With RPBE, we obtain for the (105) surface of Mn3Co4Ge (I4/mmm) an electron work function of 4.1 eV.
With DD-RSH-CAM with spin-orbit coupling, we obtain for Zn<sub>2</sub>SeS (I-42d) a calculated VBM–CBM gap of 3.4 eV.
Calculations on the (0 0 1) face of Ruddlesden-Popper Sr<sub>2</sub>TiO<sub>4</sub> with the study of adsorption in HSE06 (starting from r²SCAN's structures) yield a DFT-HSE06 adsorption energy of atomic chlorine of 0.45 eV.
Calculations on Cu<sub>16</sub>H (Im-3m) (no spin) with DFT (r2SCAN) yield a volume of 11 Å³ per atom.